Calculated properties

[r2SCAN+rVV10] amorphous SiO2 with 4.1 OH per nm², reaction C2H3O2* + NH3 → AcOH + NH2* at a full inhibitor layer of acetic acid (bound by AcOH + OH* → C2H3O2* + H2O; 3.4 per nm²), 1.45 nm² cell (remark: one patch of a glass that a learned potential made; the slab has a lower form): qB(reacting Si, TS) from Bader charge analysis = 3.32 e, qB(reacting N, TS) from Bader charge analysis = -1.48 e, qB(reacting H, TS) from Bader charge analysis = 0.59 e
[r2SCAN+rVV10] a-Si3N4 surface bearing 4.3 NH2 groups and 4.3 NH groups per nm², reaction Mo(CO)6 → MoC6O6(NH2)* (in which the surface's Si-N bond parts, with what it took from the surface in brackets) at a full inhibitor layer of hexafluoroacetylacetone (enol) (bound by Hhfac + NH2* → C5HO2F6* + NH3; 1.7 per nm²), 1.16 nm² cell (remark: one patch of a glass that a learned potential made; the slab has a lower form): qB(reacting Si, TS) from Bader charge analysis = 3.14 e, qB(reacting N, TS) from Bader charge analysis = -1.30 e, qB(reacting C, TS) from Bader charge analysis = 0.92 e, qB(reacting O, TS) from Bader charge analysis = -1.29 e